Ru at the Σ3 symmetric tilt GB (coherent twin, plane (112), axis [1-10]) in bcc W, substituting for W, 2.71 solute atoms per nm² by DFT (r2SCAN) -> shortest Ru-W distance 2.68 Å, Bader charge of the Ru solute -0.74 e, expansion normal to the boundary, relative to the clean one -0.04 Å